Computed values

Task: estimate the r2SCAN ΔSCF on r2SCAN+rVV10 geometries result for an O atom (bonded to O and Hf of the surface; accepting an H bond from O) of adsorbed atomic O on (001)-oriented monoclinic HfO2 after surface hydroxylation (7.6 × 10¹⁴ OH/cm² in bridging sites) (areal coverage of 0.95 per square nanometer) (remark: its lab check passed, but had no case like this; less sure, as electrons probably drifted into a level that the hole pulls down).
Answer: BE(O 1s) relative to E_vac of the surface prior to adsorption (single-line experimental calibration) 536.73 eV, O 1s core-level shift with respect to the substrate line 1.43 eV and O 1s final-state shift vs. the substrate line 0.44 eV